B on Si's site next to S on O's site in α-quartz SiO2 (P3221) (charge -1, atom: B with 3 O at 1.44 Å and 1 S at 2.02 Å, part of the defect) was studied in r2SCAN meta-GGA, where its ground-state partial charge on boron from Bader analysis equals 2.30 e. Within r2SCAN meta-GGA, a boron antisite on the nitrogen site (B(N)) in hexagonal boron nitride (-2 charge state, lattice parameters fixed at experimental values) is found to have a B Bader charge (one atom, 0.0 Å from the defect center) of 0.78 e, a B Bader charge averaged over 3 atoms located 1.6 Å from the center of the defect of 0.95 e, a B Bader charge (one atom, 1.9 Å from the defect center) of 1.76 e, a N Bader charge averaged over 6 atoms located 2.7 Å from the center of the defect of -2.23 e, a N Bader charge averaged over 3 atoms located 2.8 Å from the center of the defect of -2.20 e and a B Bader charge averaged over 2 atoms located 3.0 Å from the center of the defect of 2.21 e. Within r2SCAN on r2SCAN+rVV10 geometries, a B atom (bonded to 3 Cl, and to 3 Cu of the surface) of intact adsorbed BCl3 on uncovered (111) face of copper (coverage 1.14 × 10¹⁴ cm⁻²) is found to have a Bader effective charge of boron in the ground state of 1.38 e, a Bader charge on core-ionised B, counting the hole's positive charge of 0.16 e and an extra electrons in the adsorbate's Bader volumes with the core hole relative to the ground state (overestimate of charge transfer) of 0.94. Within r2SCAN on r2SCAN+rVV10 geometries, a B atom (bonded to 3 F, and to O of the surface) of intact adsorbed BF3 on Si(100)-(2×1) with one OH and one H coadsorbed on each dimer in a non-alternating arrangement along the row (coverage 0.85 × 10¹⁴ cm⁻²) is found to have a Bader effective charge of boron in the ground state of 2.46 e, a Bader charge on core-ionised B, counting the hole's positive charge of 2.33 e and an extra electrons in the adsorbate's Bader volumes with the core hole relative to the ground state (overestimate of charge transfer) of 0.40.